r²SCAN ΔSCF on r²SCAN+rVV10 geometries predicts that a surface Hf atom (bonded to 4 O and 2 F, and to Br of the adsorbate; 1.1 Å below the adsorbate-free surface's top heavy atom) beside intact adsorbed HBr on fluorinated monoclinic HfO₂(001) surface with 7.6 bridging F atoms per nm² (coverage 0.95 × 10¹⁴ cm⁻²) (remark: its lab check passed, but had no case like this; one of several forms of this termination; the surface is metastable, as it has a lower form; at best metastable, as a reacted form is lower; less sure for a transition metal in a compound) has a Hf 4f7/2 chemical shift referenced to the substrate's own Hf 4f7/2 line of 0.20 eV, an initial-state Hf 4f7/2 chemical shift referenced to the substrate signal of -0.06 eV and a Hf 4f7/2 final-state shift vs. the substrate line of 0.26 eV.